DFT results

Calculations on the removal of one fluorine atom from an isolated PdOF molecule to leave PdO with ωB97M-V//ωB97X-D3(BJ) (remark: not checked against measurements) yield a bond dissociation energy at 0 K of 3.61 eV.